Simulation summary

1. ZnSbAs (space group No. 156): GGA-PBEsol density of states N(E) averaged over approximately E_F ± 0.2 eV 0.378 states/eV per atom, Fermi-surface average of v_F 9.335 10⁵ m/s, Hill-averaged shear modulus G_H 32.93 GPa, polycrystalline Young's modulus (Hill) 85.17 GPa, elastic stiffness coefficient c11 114.0 GPa, elastic stiffness coefficient c12 40.15 GPa
2. MgAu2Sn (space group Fm-3m): r²SCAN V/N 19.4 Å^3/atom
3. K2AlH5 (space group No. 123): evGW0@PBEsol theoretical bandgap energy 4.85 eV
4. CrFePt2Pd2Cu2 (space group No. 21): GGA-PBEsol (remark: not the ground state) density of states N(E) averaged over approximately E_F ± 0.4 eV 0.750 states/eV per atom, spin polarization near the Fermi level 20.18 %, Hill-averaged shear modulus G_H 85.46 GPa, polycrystalline Young's modulus (Hill) 225.3 GPa, Γ-point frequency of the computational cell's topmost phonon branch 258.3 1/cm, maximum local spin moment 3.175 μB
5. KCu3O2 (space group No. 3): N12 (remark: doubtful) hole conductivity effective mass (directional harmonic mean) 2.374 m_0
6. Ti2Pt (space group I4/mmm): GGA-PBEsol elastic stiffness coefficient c13 136.7 GPa, elastic stiffness coefficient c33 237.3 GPa, elastic stiffness coefficient c44 104.1 GPa, directionally averaged bare plasma frequency 5.016 eV, Drude plasma frequency for light polarized in the basal plane 5.383 eV, ħω_p,c 4.184 eV
7. Ti5WC3 (space group No. 156): MACE-MPA-0 (machine-learned potential) elastic stiffness coefficient c44 12.16 GPa, ν_H 0.373, longitudinal acoustic velocity (polycrystalline average) 5.972 km s⁻¹, transverse sound velocity v_t of the polycrystalline aggregate 2.689 km s⁻¹, Debye temperature derived from elastic moduli 384.6 K
8. ordered Sn0.25Ge0.75 (space group No. 160), -0.5% biaxial strain in the (0001) plane: optB88-vdW V/N 27.5 Å^3/atom
9. InGa6P7 (space group No. 160), -2% biaxial strain in the (0001) plane: r²SCAN elastic strain energy 10.52 meV atom⁻¹, mean in-plane stress (negative in compression) -4.143 GPa
10. AuCoP (space group No. 129): PET-OMat-S (machine-learned potential) (remark: doubtful: the cell is unstable against strain in DFT) elastic stiffness coefficient c11 161.4 GPa, elastic stiffness coefficient c12 116.8 GPa, elastic stiffness coefficient c13 105.1 GPa, elastic stiffness coefficient c33 209.8 GPa, elastic stiffness coefficient c44 -12.61 GPa
11. Na3H2F (space group I4/mmm): SevenNet-l3i5 (machine-learned potential) V/N 13.8 Å^3/atom
12. Hg2Mn3S2Te3 (space group No. 160): PET-OMat-S (machine-learned potential) (remark: not the ground state) bulk modulus B 39 GPa
13. BaSrSi (space group F-43m): PET-OMAD-S (machine-learned potential) bulk modulus B 22 GPa
14. WHfMoO6 (space group No. 1): HSE (remark: not the ground state) V/N 18.6 Å^3/atom
15. Ba2GeO4 (space group No. 139): PET-MAD-S 1.6 (machine-learned potential) V/N 14.9 Å^3/atom
16. Ge2NiCl6 (space group P-3): HSEsol maximum local spin moment 1.692 μB
17. BeCd2Hg2Te5 (space group P1): mBJ hole conductivity effective mass (directional harmonic mean) 0.253 m_0
18. ordered Mg0.5Zn0.5GeAs2 (space group No. 7): r²SCAN theoretical minimum direct energy gap 0.856 eV
19. K2HfF4BrCl (space group No. 8): GGA-PBEsol enthalpy of formation -2.90 eV per atom
20. GeSc2Te4 (space group No. 166): r²SCAN+rVV10 ρ 5.487 g/cm^3, average nearest-neighbour interatomic distance 2.888 angstrom, lattice constant a 4.151 angstrom, lattice constant c 40.94 angstrom, mean bond length between the Sc site and its 6 nearest neighbours 2.950 angstrom
21. BaCu2HfS4 (space group No. 23), +1.2% uniaxial strain along [100]: GGA-PBEsol elastic strain energy 0.687 meV atom⁻¹, axial stress under uniaxial loading (tensile positive) 0.812 GPa
22. Sc2S3 (space group No. 12): DFT-LDA V/N 19.6 Å^3/atom
23. Ba2Al3NiGe4 (space group No. 21): PET-OMat-S (machine-learned potential) Γ-point frequency of the computational cell's topmost phonon branch 301.2 1/cm
24. La3Y3Mg2InAl3 (space group No. 44): vdW-DF3-opt1 (remark: doubtful: it includes the strain energy of another functional's geometry) enthalpy of formation -0.34 eV per atom